First-principles data

HSE06 hybrid DFT predicts that NbReTa₂ (space group Fm3̄m, #225) has a calculated band gap of 0.00 eV.